DFT results

Formula, Case, Theory, Remark, Result
a free-standing (112) film of 3 cation layers cut from tetragonal (P42/nmc) Hf0.5Zr0.5O2, "indexed on a 3.6 × 3.6 × 5.2 Å cell, Hf and Zr in alternate planes, bare, held to its symmetry", r2SCAN+rVV10, not checked against measurements; keeps its phase only while its symmetry is held, average bond length of 2-fold coordinated surface O 2.02 Å; mean net Bader charge of surface O coordinated to 2 metal atoms -1.27 e
free-standing (011) slab of polar orthorhombic (Pca21) HfO2 with 4 cation layers, "polar axis c, with 1 × (OH⁻ added on the positive face and H⁺ added on the negative face) per 37 Å² cell", r2SCAN+rVV10, not checked against measurements, ⟨dM–O⟩ for μ_2-O at the positive polar surface 1.97 Å; average Bader charge of 2-fold coordinated O on the positive polar surface -1.25 e; ⟨dM–O⟩ for μ_3-O at the positive polar surface 2.09 Å; average Bader charge of 3-fold coordinated O on the positive polar surface -1.29 e; ⟨d(M–OH)⟩ for OH bound to 1 cation on the P+ face 1.93 Å; average QTAIM charge of OH with 1 cation neighbor at the surface with positive polarization charge -0.63 e
T-phase (P42/nmc) ZrO2 (100) film with 8 layers of metal ions and vacuum on both sides, "indexed on a 3.6 × 3.6 × 5.2 Å cell, at -3% biaxial strain, bare", r2SCAN+rVV10, "not checked against measurements; the film left that phase as it relaxed, and what it became depends on the search", average bond length of 2-fold coordinated surface O 2.04 Å; mean net Bader charge of surface O coordinated to 2 metal atoms -1.24 e; average bond length of 3-fold coordinated surface O 2.13 Å; mean net Bader charge of surface O coordinated to 3 metal atoms -1.31 e